Nb-Al compound NbAl3 in I4/mmm, No. 139, fluorine trapped by the aluminum vacancy, minimum-energy site among the crystallographically distinct Al positions by PBEsol on rescaled r²SCAN geometries (remark: not checked against measurements) => log10 of the vacancy-to-host-atom ratio at which half of the fluorine is trapped at 100 °C -21.2, log10 of the vacancy-to-host-atom ratio at which half of the fluorine is trapped at 400 °C -12.1, log10 of the vacancy-to-host-atom ratio at which half of the fluorine is trapped at 800 °C -7.9
Ti-Al compound TiAl in P4/mmm, No. 123, fluorine trapped by the aluminum vacancy by PBEsol on rescaled r²SCAN geometries (remark: not checked against measurements; run without spin, though r2SCAN would give the crystal moments) => log10 of the vacancy-to-host-atom ratio at which half of the fluorine is trapped at 100 °C -27.2, log10 of the vacancy-to-host-atom ratio at which half of the fluorine is trapped at 400 °C -15.3, log10 of the vacancy-to-host-atom ratio at which half of the fluorine is trapped at 800 °C -9.8